With r2SCAN+rVV10, we obtain for tetragonal FePt(001) deposited on orthorhombic Ba2PdF6(100) a shortest film–substrate distance of 1.91 Å and an interface dipole Δ of -0.863 eV.
Calculations on Fm-3m Ni(111) on P-4m2 CdZnTe2(100) [zincblende (110)] with r2SCAN+rVV10 yield a shortest film–substrate distance of 2.38 Å and an interface dipole Δ of 0.611 eV.
With r2SCAN+rVV10, we obtain for cubic FeCo(110) deposited on cubic SrTiO3(110) a shortest film–substrate distance of 2.07 Å and an interface dipole Δ of 1.15 eV.
Calculations on cubic YP(100) deposited on tetragonal KAgO(110) with r2SCAN+rVV10 yield a shortest film–substrate distance of 2.27 Å and an interface dipole Δ of 2.57 eV.